DFT results

Within PBEsol, a neutral vacancy on the La sublattice (14-fold site) in monoclinic Mg₃La₄ (space group P2/m) (28-atom cell) is found to have a largest shift of a host atom of 1.431 Å.
Neutral interstitial K in monoclinic CsK₃Au₂Sb₂ (space group Pm) (32-atom cell) was studied in r2SCAN, where its largest shift of a host atom equals 1.217 Å.
Neutral O in an interstitial position in triclinic Sn₃Si₄C₃ (space group P1) (30-atom cell) was studied in r2SCAN, where its largest shift of a host atom equals 0.450 Å.
Within r2SCAN, neutral interstitial Ba in tetragonal Ba₂CdSe₂F₂ (space group P4̄m2) (28-atom cell) is found to have a largest shift of a host atom of 3.090 Å.
Within r2SCAN, neutral C in an interstitial position in trigonal La₃N₂S (space group P3̄m1) (24-atom cell) is found to have a largest shift of a host atom of 0.690 Å.
Within r2SCAN+rVV10, neutral interstitial Mo in orthorhombic W₂MoReS₈ (space group Imm2) (24-atom cell) (remark: doubtful: the cells may differ in a second way, such as a distortion that only some of them made, so their differences needn't come from the stated change) is found to have a largest shift of a host atom of 1.025 Å.
Within r2SCAN+D3(BJ), neutral interstitial S in trigonal ordered PtS₀.₈Se₁.₂ (space group P3̄m1) (45-atom cell) is found to have a largest shift of a host atom of 0.660 Å.
Within r2SCAN, neutral N in an interstitial position in tetragonal Sc₂HfIr₉ (space group P4/mmm) (24-atom cell) is found to have a largest shift of a host atom of 0.114 Å.